formula; case; method; remark; C44 [GPa]; C55 [GPa]; C66 [GPa]
Sr-substituted polar orthorhombic HfO₂ with Sr on 3.12% of cation sites, having compensating vacancies on 1.56% and uncompensated vacancies on 3.12% of its O sites; stress-free, one quasi-random Hf31SrO61 cell, single domain, axis 1 the long one and 3 along the polarization as counted from fluorite; HSE; not checked against measurements; 91; 79; 117
ZrO₂:(Ca,Nb) in the polar Pca2₁ phase, on 6.25% and 12.5% of cation sites respectively; stress-free, one quasi-random Zr26Nb4Ca2O64 cell, single domain, axis 1 the long one and 3 along the polarization as counted from fluorite; LDA; not checked against measurements; 79; 83; 117
yttrium-doped Hf₀.₂₅Zr₀.₇₅O₂ in the polar Pca2_1 phase, Y on 6.25% of cation sites with compensating V_O on 1.56% of O sites; stress-free, one quasi-random Zr23Hf7Y2O63 cell, single domain, axis 1 the long one and 3 along the polarization as counted from fluorite; LDA; not checked against measurements; 83; 83; 118
Ti-substituted Pca2₁ Hf₀.₂₅Zr₀.₇₅O₂, 3.12% of cation sites; stress-free, one quasi-random Zr24Hf7TiO64 cell, single domain, axis 1 the long one and 3 along the polarization as counted from fluorite; GGA-PBEsol; not checked against measurements; 82; 82; 121